Calculations on orthorhombic YGeSi [Cmcm, No. 63] with r2SCAN meta-GGA yield an atomic volume of 20.9 A^3/atom.
Calculations on antiperovskite Co3InN with r2SCAN meta-GGA yield a calculated energy band gap of 0.00 eV.